formula & space group & system & theory & remark & result \\
\hline
hafnium zirconium oxide (HfZrO4) & No. 7 & Sb_Hf, total spin moment of 1 μB in the 0 charge state and 0 μB in the -1 charge state & r²SCAN & one charge is never the lowest (negative U); such values missed their lab check & luminescence band width at 0 K for capture of an electron by the defect with charge 0 0.55 eV \\
a-InGaZnO (In:Ga:Zn = 10:1:1) & - & O atom (bonded to 3 In at 2.05 to 2.12 Å), undefected host, quenched structure no. 7 & r2SCAN with semicore states & such values missed their lab check; a learned potential made the glass & ¹⁷O quadrupole coupling C_Q (eQV_zz/h) -5.04 MHz \\
hexagonal La2O3 & - & Si_La, charge 0, spin 1/2, about Cs symmetry, nucleus: La with 7 O at 2.35 to 2.74 Å, 8.64 Å from the atom with the most spin & HSE06 & this charge is never the stable one; probably depends on the cell's size & Voronoi spin population of the atom 0.003 electrons; d-orbital spin population in the atom's PAW sphere 0.001 electrons; f component of the site's PAW-sphere spin magnetisation 0.001 electrons \\
rock salt ZnO with Na on 4.17% of the cation sites and In on 4.17% of the cation sites & - & stress-free, one quasi-random Zn44Na2In2O48 cell & HSE06 on r2SCAN+rVV10 geometries & this method missed its lab check & computed bandgap energy (counting any defect levels) 2.66 eV \\
B at the Cu(111)/B1-TaN(111) CSL interface (Ta termination) & - & substituting for Cu 0.6 Å from the interface plane, one solute atom per 0.72 nm², matched at 13:9 surface cells, rotated by 13.9°, TaN strained by -2.3% and -2.3% & r²SCAN & not checked against measurements; an idealized interface, with no sites tried inside the TaN; the partner has distorted & segregation energy from interstitial solution in bulk copper (negative when the solute is bound) -1.14 eV \\
H-terminated Ge(001)-(2×1) & - & reaction GaCH3(g) + H* → GaH(CH3)* (insertion in a surface bond) at a surface Sn atom next to Ge, 2.56 nm² supercell & r2SCAN+rVV10 & - & TS distance between the Ga and Sn atoms that become bonded 3.45 Å; TS distance between the Ga and H atoms that become bonded 1.63 Å; R(Sn-H) in the transition-state geometry, bond broken 2.20 Å; minimum possible magnitude of the imaginary frequency at the saddle point 278 cm⁻¹ \\
clean InAs(001)(2×4)-β2 & - & reaction As2(g) → As2* (adsorption of a growth species), 2.96 nm² supercell & HSE06-D3(BJ)//r2SCAN+rVV10 & not checked against measurements & adsorption energy E_ads (negative if bound) -1.62 eV \\
reaction Ni(dmap)2* → Ni(CH3N(CH3)CH2C(CH3)O)(dmap)* + H* on Ni/Si-terminated NiSi(111) precovered with 2.6 Si per nm² & - & 1.54 nm² cell, dmap: 1-dimethylamino-2-propoxide & harmonic transition-state theory on RPBE//rev-vdW-DF2 & the barrier may be too high, as the path starts above the reactants' lowest state; may be too fast, as any rise to the separated fragments isn't counted & decadic logarithm of the forward rate coefficient in s⁻¹ at 200 °C 4.0; decadic logarithm of the forward rate coefficient in s⁻¹ at 300 °C 5.6; decadic logarithm of the forward rate coefficient in s⁻¹ at 400 °C 6.7; log10 of the reactive sticking coefficient at 300 °C -10.7 \\
adsorbate-free Pt(111) & - & surface Pt atom (bonded to 9 Pt, and to W of the adsorbate; level with the adsorbate-free surface's top heavy atom) beside the adsorbed product of the step W(CO)6 → W(CO)5* + CO*, coverage 0.94 × 10¹⁴ cm⁻² & RPBE ΔSCF on r2SCAN+rVV10 geometries & its lab check passed, but had no case like this; the program warned about the relaxation's electronic state; the product may have lower forms & Pt 4f7/2 core-level binding energy (CLBE, Fermi-level reference, aligned to one measured peak) 71.26 eV; ΔEB(Pt 4f7/2) relative to the substrate line 0.20 eV \\
V_N–2H complex near the Al2O3/Al0.25Ga0.75N(0001) interface & - & 1.5 Å deep in Al0.25Ga0.75N, interface 1, Ga-face (0001) Al0.25Ga0.75N/Al2O3 & r²SCAN & one site in one model; the defect moves or rebonds away from this site; its depth differs with its charge; not checked against measurements & binding energy of 2 H atoms with respect to free atoms, positive for bound, Fermi level at the middle of the Al0.25Ga0.75N band gap 3.80 eV \\
bare cubic TaN(100), distorted & - & C atom (bonded to H, 2 C and Ru; one of 6 alike) of intact adsorbed Ru(EtCp)2, coverage 0.65 per nm² & PBEsol ΔSCF on r2SCAN+rVV10 geometries & not checked against measurements; the thin slab distorts; the surface is metastable, as it has a lower form; a lower magnetic state wasn't used; partly dissociated, with a bond stretched by over 18%; the slab is probably too thin, so it may be 0.4 eV off; a bond of the surface opens; a charge-transfer final state, so the main line may lie higher & core-level C 1s binding-energy shift (relative to C bonded to H, 2 C and Ru in gaseous Ru(EtCp)2, a mean over 6 such atoms, after adding the adsorbate-free surface's work function) -1.85 eV \\
monoclinic ZrO2 & No. 14 & N_O-Sc_Zr complex, C1-symmetric defect at the 3-fold O site, q = +1 & HSE06 at r2SCAN's lattice & - & N–O bond length at the defect 1.375 Å \\